Computed values

PET-OMat-S+D3(BJ) (machine-learned potential) run on CGe₂Si₅ [I4̄2m], [110]–[001] shear strain: +2.25% finished: E(ε) − E(0) = 2.347 meV/atom, shear stress = 1.883 GPa
DFT (r2SCAN) run on CdIn₂PbAs₄ [I4̄2m] finished: theoretical bandgap energy = 0.00 eV
PET-OMat-S (machine-learned potential) run on In4B2P3As3 [P3m1], at 4 GPa (remark: without LO-TO splitting) finished: ω_max(Γ) = 712 cm⁻¹
Stillinger-Weber (force field) run on Cd₆Zn₂SSe₇ [P3m1] finished: mean atomic volume = 26.0 Å3/atom
HSEsol run on HfIn5Pt4 [C2/m] finished: theoretical bandgap energy = 0.00 eV
PET-MAD-S 1.6 (machine-learned potential) run on Be₂Zn₃S₅ [R3m] (remark: without LO-TO splitting) finished: ω_max(Γ) = 631 cm⁻¹
DFT (r2SCAN) run on Zn2Y [P6/mmm] finished: theoretical bandgap energy = 0.00 eV
hybrid DFT (HSE06) run on V₃Nb [P4/mmm] finished: lowest ω_opt(Γ) (< 0 if imaginary) = -34.30 cm⁻¹
optB86b-vdW run on RuPdP [P4/nmm] finished: electronic DOS in a window of about ±0.2 eV centered on the Fermi energy = 0.691 states/eV per atom
PET-OMAD-S (machine-learned potential) run on CsLuRuH₆ [F4̄3m] finished: E_f = -0.10 eV per atom
AM05 run on Mo3Ni [Cmmm] finished: E_f = 0.04 eV per atom
PBEsol+DMFT run on dicobalt carbide (Co₂C) [Pnnm] finished: largest local d moment surviving at long times in the paramagnet = 0.221 μB, largest instantaneous d-electron local moment = 1.450 μB, QP mass enhancement = 1.512
DFT (r2SCAN) run on Sc5Nb2O12 [C2/m] finished: lattice parameter along the a axis = 11.64 angstrom, lattice constant b = 5.620 angstrom, unit cell dimension c = 7.037 angstrom, ρ_calc = 4.553 g/cc, average nearest-neighbor distance = 2.045 angstrom, ∠(a, c) of the conventional cell = 107.3 degrees
DFT (PBEsol) run on Ba₂ZrPtO₆ [Fm3̄m] finished: Poisson's ratio (Hill) = 0.275, longitudinal wave velocity of the polycrystalline aggregate = 6.127 km/s, transverse acoustic velocity vT in polycrystalline form = 3.413 km/s, Debye characteristic temperature from elastic data = 474.1 K
PET-OMAD-S (machine-learned potential) run on Pb4CdSe5 [R-3m] (remark: without LO-TO splitting) finished: ω_max(Γ) = 152 cm⁻¹
DFT (PBEsol) run on Ag₂AsS₃ [Imm2] finished: lattice parameter along the a axis = 4.399 angstrom, lattice constant b = 11.43 angstrom, unit cell dimension c = 5.133 angstrom, ρ_calc = 4.976 g/cc, average nearest-neighbor distance = 2.343 angstrom
DFT-LDA run on CdHgSeTe [R3m] finished: mean atomic volume = 30.1 Å3/atom
DFT (r2SCAN) run on Ta3W4Ru [Pmm2] finished: E_f = 0.07 eV per atom
SCAN run on V₂W₃N₅ [P6̄m2] finished: mean atomic volume = 9.5 Å3/atom
hybrid DFT (HSE06) run on SrZn₂PtGe [I4mm] finished: electronic DOS in a window of about ±0.2 eV centered on the Fermi energy = 0.300 states/eV per atom
DFT (r2SCAN) run on Rb₂SBr₄ [I4/mmm] finished: effective mass of electrons = 0.72 m_e
hybrid DFT (HSE06) run on NiPt2Au9 [C2/m], +3% biaxial strain in the (001) plane finished: electronic DOS in a window of about ±0.4 eV centered on the Fermi energy = 0.369 states/eV per atom, E(ε) − E(0) = 15.06 meV/atom, mean in-plane stress (negative in compression) = 4.569 GPa
hybrid DFT (HSE06) run on Cs₂K₂ZnBi₂ [R3̄m] finished: lowest ω_opt(Γ) (< 0 if imaginary) = 18.92 cm⁻¹
LDA+SOC run on Ca₃Ru₂Au [P4/mmm] (remark: doubtful) finished: total magnetic moment per atom = 0.31 μ_B/atom
DFT (r2SCAN) run on SrIr₂O₆ [P3̄1m], [112̄0]–[11̄00] shear strain: +1.8% (remark: doubtful) finished: lowest ω_opt(Γ) (< 0 if imaginary) = -40.92 cm⁻¹
optB88-vdW run on Mg₄SiGe₃N₈ [P1] finished: hole effective mass (harmonic mean over directions) = 1.820 m_e
BEEF-vdW run on Cd₃In₂O₆ [R3m] (remark: doubtful: the gap is so narrow that the bands may be crossed or inverted) finished: theoretical bandgap energy = 0.07 eV
DFT (PBEsol) run on ordered W₀.₅Mo₀.₅Pt [P4/mmm] finished: c-axis Drude plasma frequency = 5.505 eV, ρ × λ (directional average) = 10.22 10⁻¹⁶ Ω m², bulk resistivity × MFP, basal plane = 10.63 10⁻¹⁶ Ω m², ρλ along the c-axis = 9.484 10⁻¹⁶ Ω m², energy difference ΔE with respect to the Pmm2 phase = 65.01 meV/atom, Poisson's ratio (Hill) = 0.279
DFT (r2SCAN) run on CaY₂F₈ [C2/m] (remark: without LO-TO splitting) finished: ω_max(Γ) = 531 cm⁻¹
DFT (PBEsol) run on double perovskite Ba₂ScNbO₆ [Fm3̄m], at a pressure of 16 GPa finished: lowest ω_opt(Γ) (< 0 if imaginary) = 55.80 cm⁻¹
DFT (r2SCAN) run on CuPdAs [P4/nmm], fixed RhPdAs cell finished: theoretical bandgap energy = 0.00 eV
hybrid DFT (HSE06) run on Pb3Sn2Se4Te [R3m] finished: hole effective mass (harmonic mean over directions) = 0.114 m_e